First-principles data

formula  symmetry  method  remark  result
Al3 Rh2 Ru1  P-3m1  PBE  -  intraband plasma frequency ω_p (E ∥ c) 4.714 eV; directionally averaged resistivity–mean free path product 15.54 10⁻¹⁶ Ω m²; (ρλ)_ab 14.47 10⁻¹⁶ Ω m²; ρ_0 × λ (∥ c) 18.22 10⁻¹⁶ Ω m²; ΔE_mix vs. Pm-3m RuAl and Pm-3m RhAl -51.46 meV/atom; Hill-averaged Poisson ratio 0.256
Ag3 Li1 Mg2  P-3m1  PBE  -  intraband plasma frequency ω_p (E ∥ c) 7.765 eV; directionally averaged resistivity–mean free path product 9.393 10⁻¹⁶ Ω m²; (ρλ)_ab 9.274 10⁻¹⁶ Ω m²; ρ_0 × λ (∥ c) 9.641 10⁻¹⁶ Ω m²; ΔE_mix vs. Pm-3m MgAg and Pm-3m LiAg -2.089 meV/atom; Hill-averaged Poisson ratio 0.352
NiPdMn2  I4/mmm  PBEsol  not the ground state  intraband plasma frequency ω_p (E ∥ c) 6.851 eV; directionally averaged resistivity–mean free path product 9.966 10⁻¹⁶ Ω m²; (ρλ)_ab 13.43 10⁻¹⁶ Ω m²; ρ_0 × λ (∥ c) 6.576 10⁻¹⁶ Ω m²